First-principles data

LiInGe2O6 [C2/c] was studied in r2SCAN, where its ΔEf equals -1.93 eV/atom.

tetragonal spinel CuCr₂O₄ (gap: HSE06, wavelength: 233, period: 94, width: 28, height: 141) was studied in Meep, on r²SCAN+U with the gap of HSE06, where its WGP ER (λ = 233 nm) equals 9.0 dB and its wire-grid transmittance T at λ = 233 nm equals 73 %.

Within HSE06, tetragonal LiAlTe₂ [I4̄2d] is found to have a calculated Eg (direct) of 3.13 eV and a calculated electronic band gap Eg with SOC included of 2.88 eV.

Within Boltzmann equation in the hybrid HSE06, monoclinic HfSi₂O₆ [C2/c] is found to have a proportion of lattice thermal conductivity due to interband phonon tunnelling at 300 K (Boltzmann transport, HSE06) of 2.56 %, a ratio of maximum to minimum directional lattice thermal conductivity at 300 K from the Boltzmann transport equation with HSE06 of 1.56, a lattice contribution to the thermal conductivity at 300 K, minimized over direction (Boltzmann equation, HSE06 hybrid functional) of 9.16 W/(m K), a mean ratio of phonon linewidth to phonon frequency at 300 K from the Boltzmann equation with HSE06 force constants of 1.07 %, an orientationally averaged κph at T = 300 K from the BTE with HSE06 force constants of 11.31 W/(m K) and a HSE06 mean lattice thermal conductivity κ_lat at 300 K including boundary scattering in 20 nm grains of 4.21 W/(m K).

wolframite-type ZnMoO₄ was studied in r2SCAN, where its calculated bandgap energy equals 2.51 eV. In experiments on ZnMoO4 (P2/c), the band gap is 3.22 eV (wolframite).

Within r²SCAN+rVV10, with independent particles, tetragonal Sc₂IrGa₈ [P4/mmm] is found to have a film k at 248 nm of 2.88 and a n (film, λ = 248 nm) of 1.69.

triclinic CaEuTbNbO₆ [P1̄] was studied in HSE06 (remark: 4f levels left out), where its calculated Eg (direct) equals 1.49 eV.

Within r2SCAN, Ba2ZnSi2O7 [C2/c] is found to have a ΔEf of -3.00 eV/atom.

monoclinic Nd₂RhCu [P2₁/m] was studied in r2SCAN (remark: 4f levels left out), where its calculated bandgap energy equals 0.00 eV.

monoclinic Ta₄C₃ [C2/m] was studied in Eliashberg theory (on r²SCAN's linear response, with PBEsol's spin-orbit correction), where its λ × mean-squared phonon energy from r2SCAN (SOC correction included, if any) equals 791 meV² and its logarithmic average phonon frequency ω_log in r2SCAN, including any spin-orbit correction equals 23.2 meV.

rhombohedral CrTiN₂ [R3̄m] was studied in r2SCAN, where its bulk modulus K equals 280 GPa.

orthorhombic BaZn₂O₃ [Immm] was studied in evGW0 from r²SCAN, where its smallest direct gap from eigenvalue self-consistent GW0 equals 4.41 eV.